Crystal	Space group	Case	Theory	Remark	Result
Fe<sub>6</sub>SiSnGe	P-6, hexagonal	-	TASK	-	N(E) within ~0.4 eV of E<sub>F</sub> 0.528 states/eV per atom; electron spin polarization in an energy window around E<sub>F</sub> -45.91 %; largest local spin magnetic moment μ<sub>spin</sub> 2.706 μB
ordered Sr<sub>0.25</sub>Ca<sub>0.75</sub>Zn<sub>2</sub>	P3m1, trigonal	neutral Sr-on-Ca antisite defect (Sr<sub>Ca</sub>) (next to 3 Ca, 1 Sr and 12 Zn), supercell of 36 atoms	DFT-LDA	-	N(E) within ~0.4 eV of E<sub>F</sub> 0.472 states/eV per atom
NbV<sub>2</sub>C<sub>2</sub>	R-3m, rhombohedral	neutral C monovacancy (v<sub>C</sub>), supercell of 35 atoms	rev-vdW-DF2	-	N(E) within ~0.4 eV of E<sub>F</sub> 0.540 states/eV per atom
WSn3S5Se3	Cm	neutral S vacancy (site 3 of 3), 24-atom cell	DFT (r2SCAN)	-	N(E) within ~0.4 eV of E<sub>F</sub> 0.065 states/eV per atom
Pd<sub>7</sub>Cu	Fm-3m, cubic	Co-on-Cu substitution (Co<sub>Cu</sub>), 1 of 4 replaced	DFT (r2SCAN)	doubtful	N(E) within ~0.4 eV of E<sub>F</sub> 1.101 states/eV per atom; total magnetic moment per cell 12.96 μB
Ru<sub>4</sub>Co<sub>9</sub>Cu	P3m1, trigonal	Au-on-Ru substitution (Au<sub>Ru</sub>) (site 4 of 4), dopant: Au, 6.25%	DFT (r2SCAN)	-	N(E) within ~0.4 eV of E<sub>F</sub> 0.945 states/eV per atom; electron spin polarization in an energy window around E<sub>F</sub> -27.02 %; total magnetic moment per cell 60.24 μB; largest local spin magnetic moment μ<sub>spin</sub> 1.887 μB
CaYPd<sub>6</sub>	P-6m2, hexagonal	neutral Ca-on-Pd antisite defect (Ca<sub>Pd</sub>) (site 2 of 2), supercell of 24 atoms	r2SCAN+SOC	-	N(E) within ~0.4 eV of E<sub>F</sub> 0.331 states/eV per atom
Zr8C4O	P-4m2	neutral Zr vacancy (site 1 of 4), 26-atom cell	DFT (PBEsol)	-	N(E) within ~0.4 eV of E<sub>F</sub> 0.565 states/eV per atom
ordered Sn<sub>0.375</sub>Ge<sub>0.625</sub>	Pmm2, orthorhombic	-	DFT (PBEsol)	-	N(E) within ~0.4 eV of E<sub>F</sub> 0.100 states/eV per atom
Mg2Pd9Au	P4/mmm	-	hybrid DFT (HSE06)	-	N(E) within ~0.4 eV of E<sub>F</sub> 0.644 states/eV per atom
MoCo<sub>3</sub>Si<sub>5</sub>	I-4m2, tetragonal	-	N12	-	N(E) within ~0.4 eV of E<sub>F</sub> 0.324 states/eV per atom
anti-CdI2-type Ta<sub>2</sub>C	-	-	r2SCAN+SOC	-	N(E) within ~0.4 eV of E<sub>F</sub> 0.203 states/eV per atom
Co<sub>2</sub>PtNi<sub>9</sub>	P4/mmm, tetragonal	-	WC	-	N(E) within ~0.4 eV of E<sub>F</sub> 1.362 states/eV per atom; electron spin polarization in an energy window around E<sub>F</sub> -66.35 %; largest local spin magnetic moment μ<sub>spin</sub> 1.775 μB
NbMoSn<sub>2</sub>S<sub>8</sub>	Pmm2, orthorhombic	Ga-on-Sn substitution (Ga<sub>Sn</sub>) (site 2 of 2), 1 of 4 replaced	rVV10	-	N(E) within ~0.4 eV of E<sub>F</sub> 0.584 states/eV per atom
CrCoAl<sub>5</sub>	P4/mmm, tetragonal	neutral Co monovacancy (V<sub>Co</sub>), supercell of 28 atoms	DFT (PBEsol)	-	N(E) within ~0.4 eV of E<sub>F</sub> 0.473 states/eV per atom; electron spin polarization in an energy window around E<sub>F</sub> 9.30 %; total magnetic moment per cell 10.1 μB; largest local spin magnetic moment μ<sub>spin</sub> 2.511 μB
TiMnRuSi	F-43m, cubic	neutral Ru-on-Ti antisite defect (Ru<sub>Ti</sub>), supercell of 32 atoms	r2SCAN+rVV10	-	N(E) within ~0.4 eV of E<sub>F</sub> 0.446 states/eV per atom; electron spin polarization in an energy window around E<sub>F</sub> -79.24 %; total magnetic moment per cell 7.961 μB; largest local spin magnetic moment μ<sub>spin</sub> 1.799 μB
Pt2Si	I4/mmm	-	HSE12	doubtful	N(E) within ~0.4 eV of E<sub>F</sub> 0.193 states/eV per atom
Ag5Al3	Cm	neutral Ag vacancy (site 1 of 4), 32-atom cell	DFT (r2SCAN)	-	N(E) within ~0.4 eV of E<sub>F</sub> 0.247 states/eV per atom
SnGeTe3	P-31m	neutral Sn vacancy, 30-atom cell	DFT-LDA	-	N(E) within ~0.4 eV of E<sub>F</sub> 0.421 states/eV per atom
D019 MoCo<sub>3</sub>	-	Ir-on-Mo substitution (Ir<sub>Mo</sub>), 1 of 6 replaced	AM05	-	N(E) within ~0.4 eV of E<sub>F</sub> 1.133 states/eV per atom; electron spin polarization in an energy window around E<sub>F</sub> 0.04 %; total magnetic moment per cell 8.174 μB; largest local spin magnetic moment μ<sub>spin</sub> 0.562 μB
NiSnSb	R-3m, rhombohedral	In-on-Sn substitution (In<sub>Sn</sub>), dopant: In, 12.5%	DFT-LDA	-	N(E) within ~0.4 eV of E<sub>F</sub> 0.509 states/eV per atom
Ti<sub>3</sub>Ni<sub>2</sub>Si<sub>4</sub>	C2/m, monoclinic	Co-on-Ni substitution (Co<sub>Ni</sub>), 1 of 8 replaced	optPBE-vdW	-	N(E) within ~0.4 eV of E<sub>F</sub> 0.587 states/eV per atom
Ir<sub>5</sub>Co	Pm, monoclinic	-	MS1	-	N(E) within ~0.4 eV of E<sub>F</sub> 1.042 states/eV per atom; electron spin polarization in an energy window around E<sub>F</sub> 9.60 %; largest local spin magnetic moment μ<sub>spin</sub> 1.912 μB
WZrSe<sub>3</sub>Te	P-3m1, trigonal	In-on-Zr substitution (In<sub>Zr</sub>), dopant: In, 16.7%	SCAN	-	N(E) within ~0.4 eV of E<sub>F</sub> 0.241 states/eV per atom
Sr2MgIr4Sb3	C222	-	HSEsol	-	N(E) within ~0.4 eV of E<sub>F</sub> 0.388 states/eV per atom
Mg<sub>3</sub>ZrIr<sub>4</sub>	P4/mmm, tetragonal	neutral Mg monovacancy (V<sub>Mg</sub>) (site 3 of 3), supercell of 32 atoms	r2SCAN+SOC	-	N(E) within ~0.4 eV of E<sub>F</sub> 0.506 states/eV per atom
Au5Sn	R32	Be substituting for Au (next to 10 Au and 2 Sn), 1 in 20	HSE03	-	N(E) within ~0.4 eV of E<sub>F</sub> 0.239 states/eV per atom
MoVS<sub>3</sub>Se	Pmm2, orthorhombic	neutral Mo-on-vanadium antisite defect (Mo<sub>V</sub>) (next to 2 S and 4 Se), supercell of 24 atoms	rVV10	-	N(E) within ~0.4 eV of E<sub>F</sub> 0.519 states/eV per atom
Nb3S4	P63/m	Ir substituting for Nb, 1 in 12	hybrid DFT (HSE06)	-	N(E) within ~0.4 eV of E<sub>F</sub> 0.265 states/eV per atom
cubic Rb2NaRuF6	#225	neutral F-site vacancy, supercell size: 30 atoms	DFT-LDA	-	N(E) within ~0.4 eV of E<sub>F</sub> 0.501 states/eV per atom; electron spin polarization in an energy window around E<sub>F</sub> -72.69 %; total magnetic moment per cell 3.94 μB; largest local spin magnetic moment μ<sub>spin</sub> 1.780 μB
Ag<sub>5</sub>Al<sub>7</sub>	Pm, monoclinic	-	DFT (PBEsol)	-	N(E) within ~0.4 eV of E<sub>F</sub> 0.314 states/eV per atom
SrCa<sub>2</sub>Ag<sub>9</sub>	C2/m, monoclinic	neutral interstitial Ca (Ca<sub>i</sub>), supercell of 36 atoms	hybrid DFT (HSE06)	-	N(E) within ~0.4 eV of E<sub>F</sub> 0.381 states/eV per atom